Computed values

1. ordered Hf0.5Ti0.5O2 [P21212, no. 18]: HSE theoretical band gap 4.37 eV; vs measured: Hf0.5Ti0.5O2 (orthorhombic, Pbcn): optical gap = 3.42 eV (nanostructure, nanocrystalline sputtered film, allowed indirect transition, optical transmission)
2. Zr3Nb2Ge3 [P63/mcm, no. 193]: r2SCAN+rVV10 elongation of the equilibrium shape 1, flatness of the equilibrium shape 1.03, share of the equilibrium shape on its main form of face 39 %, mean surface energy of the equilibrium shape 2.26 J/m², formation energy of a 5 nm particle -0.501 eV per atom, sphericity of the equilibrium shape 0.96